Calculated properties

Compound  Symmetry  System  Method  Remark  Result
hydroxylated α-Al2O3(0001), with 15.3 bridging OH per nm²  -  band of the antisymmetric C-H stretch of CH3 bonded to Si (6 modes per cell) at the reacting site after the step O-H* + SiMe3(NMe2) → O-SiMe3* + HNMe2, 1.4 nm² cell  rev-vdW-DF2  the product may have lower forms  mean internuclear distance r of the bonds taking part in the stretch 1.103 angstrom
bare amorphous HfO2  -  reaction MoO2Cl2 → MoO2Cl* + Cl* at a full inhibitor layer of (dimethylamino)trimethylsilane (bound by SiMe3(NMe2) → SiC3H9* + C2H6N*; 0.8 per nm²), 1.19 nm² cell, gas at 10 Pa  transition-state theory on r2SCAN+rVV10  not checked against measurements; one patch of a glass that a learned potential made; the product can fall back, so it assumes a further step that takes 1 s; with estimated vibrations  log10(r_net / s⁻¹) per site at 250 °C, competing reactions neglected -0.4; log10(r_net / s⁻¹) per site at 400 °C, competing reactions neglected -2.1; log10(r_net / s⁻¹) per site at 550 °C, competing reactions neglected -4.1
TS(WCl5 + SiH2Cl2 → W(SiHCl2)Cl4 + HCl, gas-phase silylation)  -  doublet pathway  ωB97X-D3(BJ)  -  length of the breaking W–Cl bond 2.52 angstrom; MBO of the breaking W–Cl bond 0.62; length of the breaking H–Si bond 1.96 angstrom; MBO of the breaking H–Si bond 0.19; distance between the W and Si atoms of the bond being made 2.67 angstrom; Mayer bond order between the bond-forming W and Si atoms 0.68
amorphous form of InGaZnO4  -  In atom (neighbours O at 2.12, 2.18, 2.21, 2.25, 2.33 and 2.48 Å; nearest metal Zn at 3.14 Å; 4.6 Å from the defect) at an O vacancy (charge +1; the missing O was bonded to 3 In and 1 Zn; nearest metals In at 2.1 Å, In at 2.3 Å, In at 2.4 Å, Zn at 2.4 Å and Zn at 3.0 Å)  r2SCAN  a learned potential made the glass; it may ionize in a larger cell; this form is never the stable one in HSE06  site-projected s spin magnetisation (PAW sphere) 0.009 electrons; p-orbital spin population in the atom's PAW sphere 0.003 electrons; d-orbital spin population in the atom's PAW sphere 0.001 electrons
substitutional P at a top-layer Si site of the Si-terminated tetragonal MoSi2(112) surface  -  -  rev-vdW-DF2  this method missed its lab check on pure metals  formation energy of substitutional P at the Si site relative to PH3(g) − 3/2 H2(g) and Si(s) -0.65 eV; seg. energy (ref. like site at depth 4.4 Å, negative favors this site) -0.33 eV
the aqueous cleavage of the Si-N bond of SiF3-N(SiH3)2 (a cluster model of silicon nitride) by water (helped by ethylenediamine)  -  3 further explicit waters, etchant at 1 mol/L, associative path  r2SCAN-D4/SMD//B3LYP-D4  this method missed its lab check; the change with temperature is unreliable; ωB97M-V's Si-N barriers are far below those from measured etch rates  log10 of the reaction rate per bond in 1/s from the Eyring equation at 80 °C with 1 M etchant 7.0
*AlCl2 → *AlCl + *Cl over Rh(211)  -  -  harmonic transition-state theory on r2SCAN+rVV10//rev-vdW-DF2  the same calculation in rev-vdW-DF2 missed its lab check on barriers; the slab's lower magnetic state isn't used  log₁₀ of the forward rate constant kf (s⁻¹) at 200 °C 11.7; log₁₀ of the forward rate constant kf (s⁻¹) at 300 °C 11.8; log₁₀ of the forward rate constant kf (s⁻¹) at 400 °C 11.9; log10 of the reverse reaction rate per site in s⁻¹ at unit coverages and 300 °C 8.5
tetragonal copper dialuminide  I4/mcm, no. 140  In on the Cu site  PBEsol  not checked against measurements  relative formation energy of In (most stable site = 0) under extreme Cu-rich conditions, at which a native defect forms at no energy cost 1.80 eV; relative formation energy of In (most stable site = 0) under extreme Al-rich conditions, at which a native defect forms at no energy cost 0.47 eV; relative formation energy of In (most stable site = 0) at chemical potentials midway between the two limits 1.13 eV
SiCl4 adsorbate on non-crystalline SiO2 with an areal density of 4.1 Si-CH3 groups per nm²  -  coverage 0.69 per nm², reacted: split into SiCl3 (on O) and Cl (on Si), 1 Si-Cl bond opened  RPBE-D3//r2SCAN+rVV10  not checked against measurements; one small patch, and a learned potential made the glass; other products may be lower  reactive adsorption energy from the gas (negative if exothermic) -1.48 eV
reaction cod* → cyclo[CH2CH2CHCHCH2CHCHCH]* + H* on Al/Ir-terminated IrAl(110)  -  cod: 1,5-cyclooctadiene  harmonic transition-state theory on rev-vdW-DF2  this method missed its lab check on barriers  log₁₀ of the forward rate constant kf (s⁻¹) at 200 °C 6.2; log₁₀ of the forward rate constant kf (s⁻¹) at 300 °C 7.4; log₁₀ of the forward rate constant kf (s⁻¹) at 400 °C 8.2; log10 of the reverse reaction rate per site in s⁻¹ at unit coverages and 300 °C 5.6; log10 of the reactive sticking probability at 300 °C 0.0
conversion of surface-bound CH3NC(CH3)(O)NCH3 to Me-amd and atomic oxygen adsorbates on ruthenium (10-11)  -  Me-amd: N,N'-dimethylacetamidinate  RPBE//rev-vdW-DF2  not checked against measurements  reaction energy at infinite separation of the adsorbed species -1.22 eV
the reaction 1/2 [NiCl2]2(g) + 5/4 Si2H6(g) → NiSi2(s) + 1/2 SiCl4(g) + 15/4 H2(g)  -  -  RPBE//rev-vdW-DF2  this method missed its lab check, putting depositions too far uphill  ΔE_rxn (electronic) -3.11 eV; reaction Gibbs energy at 200 °C with all gaseous species at partial pressures of 1 bar -4.13 eV; reaction Gibbs energy at 300 °C with all gaseous species at partial pressures of 1 bar -4.32 eV; reaction Gibbs energy at 400 °C with all gaseous species at partial pressures of 1 bar -4.51 eV